First-principles data

According to HSE06, an Ir_Ga center in wurtzite GaN (charge +1, spin 1/2, about Cs symmetry, nucleus: Ga with 4 N at 1.93 to 1.99 Å, 3.19 Å from the atom with the most spin, mean of 2 alike) (remark: the isotropic part lacks core polarization) has a ⁶⁹Ga A-tensor eigenvalue of least magnitude of -10.4 MHz, a gallium-69 hyperfine parameter along the principal axis of second-strongest coupling of -12.2 MHz and a gallium-69 hyperfine parameter along the principal axis of strongest coupling of -14.0 MHz.